Simulation summary

| Compound | Symmetry | Method | Result |
|---|---|---|---|
| Sn2Ti2K2O7 | P-3m1 | r2SCAN shifted to the HSE06 gap | long-wavelength limit of the optical refractive index n∞ 1.96; optical permittivity ε_opt 3.86; 589 nm refractive index 2.05; double refraction at long wavelengths 0.136; birefringence value (Δn) at λ = 589 nm 0.182; Abbe coefficient 15 |
| Pt2Sr2Sb | Immm | r2SCAN+rVV10 | magnitude of e²qQ/h at the Sb site 268 MHz; highest Sb NQR frequency 79.9 MHz |
| TaGaZn2N4 | Pmn21 | HSE06 hybrid DFT | calculated band gap 3.86 eV |
| CaCuF5 | P21/c | r2SCAN meta-GGA | average Bader charge of Ca 1.71 e; average Bader charge of Cu 1.79 e; average Bader charge of F -0.70 e |
| CuNi2Ta | I4/mmm | r2SCAN meta-GGA | magnitude of e²qQ/h at the Ni site 16.4 MHz; highest Ni NQR frequency 8.19 MHz; zz component of the Cu electric-field-gradient tensor in its principal axis system 0.50 ×10²¹ V/m²; asymmetry parameter of the electric field gradient at Cu 0.00; magnitude of e²qQ/h at the Cu site 2.66 MHz; highest Cu NQR frequency 1.33 MHz |
| AuAgY | P4/nmm | r2SCAN meta-GGA | DOS at EF with SOC 0.33 per eV per atom |
| TiV2Sn | Ama2 | r2SCAN meta-GGA | ΔEf -0.20 eV atom⁻¹ |
| Al2Te5 | C2/m | r2SCAN+rVV10 | elastic shear modulus 13.5 GPa; elastic modulus 33.0 GPa; transverse contraction ratio 0.22; density ρ 5.05 g cm⁻³; bulk modulus B 17.8 GPa; universal elastic anisotropy index 1.4 |
| Y3Se4 | I4/mmm | r2SCAN+rVV10 | interband contribution to ε2 at 3 eV 3.7; interband contribution to ε2 at 5 eV 7.1 |
| AuVNb | P-1 | r2SCAN meta-GGA | d(log moment)/d(log volume) 5.88; bulk modulus B 153 GPa |
| C10H11AuIN3 | P-1 | r2SCAN+rVV10 | energy above hull (E_hull) 226 meV/atom; cohesive energy of the solid 4.72 eV atom⁻¹; density ρ 2.90 g cm⁻³; SOC-corrected formation energy -0.011 eV atom⁻¹ |
| NiPt2Cu | I4/mmm | r2SCAN meta-GGA | DOS at EF with SOC 0.63 per eV per atom; spin-orbit-corrected cohesive energy E_coh 4.83 eV atom⁻¹ |